Calculated properties

Au$_4$BaAs$_2$ (C2/m) / GGA-PBEsol / lowest ω$_{opt}$(Γ) (< 0 if imaginary) 26.80 cm^-1